Simulation summary

m-HfO2, F_{i}-N_{O} pair, charge -1, spin 1/2, on the O site with 3 Hf at a mean 2.08 Å, about C1 symmetry, nucleus: O with 3 Hf at 2.04 to 2.09 Å, 2.44 Å from the atom with the most spin by hybrid DFT (HSE06) (remark: this charge is never the stable one) → isotropic ¹⁷O hyperfine coupling a -32.7 MHz, axial ¹⁷O hyperfine coupling b (A∥ = a + 2b) -11.6 MHz, quadrupole coupling eQVzz/h of ¹⁷O 0.81 MHz, field-gradient asymmetry η 0.75, net spin on the atom (in its Voronoi cell) 0.067 electrons, net s spin on the atom (in its PAW sphere) 0.004 electrons
quartz (O2Si) in No. 154, N_{O}-Ga_{Si} pair, charge +1, spin 1/2, about C1 symmetry, nucleus: O with 1 Si at 1.60 Å and 1 Ga at 1.77 Å, 2.67 Å from the atom with the most spin by DD-PBE0 on HSE06 geometries → isotropic ¹⁷O hyperfine coupling a -6.62 MHz, axial ¹⁷O hyperfine coupling b (A∥ = a + 2b) -1.69 MHz, quadrupole coupling eQVzz/h of ¹⁷O -4.69 MHz, net spin on the atom (in its Voronoi cell) 0.009 electrons